Calculated properties

According to r²SCAN, CaSi6Y2 [P6/mmm] has a mean Bader charge (Ca) of 1.34 e, a mean Bader charge (Y) of 1.62 e and a mean Bader charge (Si) of -0.76 e.

At the r²SCAN+rVV10 level, C6H4N2Se [P2_1/c] shows a theoretical band gap of 3.48 eV.

According to r²SCAN, Sr2Cu2TeSF2 [P4mm] has a field gradient Vzz (Cu) of 1.21 ×10²¹ V/m², a field gradient's asymmetry (Cu) of 0.96, a quadrupole coupling size (Cu) of 6.43 MHz, a highest NQR line (Cu) of 3.67 MHz, a field gradient Vzz (Te) of 12.8 ×10²¹ V/m² and a field gradient's asymmetry (Te) of 0.00.

According to r²SCAN, MgZnGe2O6 [C2/c] has an electron density of states mass of 0.34 m_e, an effective density of conduction states at 300 K of 4.9e+18 per cm³, a distance to the next conduction band of 2.60 eV, a hole mass of 3.7 m_e, a hole density of states mass of 8.2 m_e and an effective density of valence states at 300 K of 5.9e+20 per cm³.